crystal, symmetry, theory, remark, result
CaOSnSr2, P4/mmm, MACE-MPA-0 (machine-learned potential), doubtful: the cell and its end members may not have kept one structure, mixing energy relative to Ca3SnO and Sr3SnO in the Pm-3m structure 18.36 meV per atom
AsBa3Cl3, Pm-3m, DFT-LDA, -, calculated E_gap 0.61 eV
Sc2TiAlC, P4/mmm, r2SCAN meta-GGA, -, mean atomic volume 16.9 Å^3/atom
Bi2CrInO6, R3, HSE06 hybrid DFT, without LO-TO splitting, highest-frequency Γ mode without LO–TO splitting 680 cm⁻¹